First-principles data

When Ni2Co (P-3m1) (double counting: fixed, kelvin: 600) is calculated with r2SCAN+DMFT at 600 K with a fixed double counting, paramagnetic, the DMFT bandgap Eg in the PM phase is 0.0 eV.
When PdMn2 (Immm) (double counting: fixed, kelvin: 1000) is calculated with r2SCAN+DMFT at 1000 K with a fixed double counting, paramagnetic, the DMFT bandgap Eg in the PM phase is 0.0 eV, the largest long-lived local moment of the paramagnet along a single axis from dynamical mean-field theory is 3.65 μB and the largest single-axis instantaneous local moment from dynamical mean-field theory is 3.79 μB.